DFT results

| Compound | Space group | System | Theory | Magnetic moment per atom [μ_B/atom] |
|---|---|---|---|---|
| Fe3Pt4Ni2 intermetallic | C2/m, #12 | (1 0 0) face, 3.9 Å thick film | AM05 | 1.41 |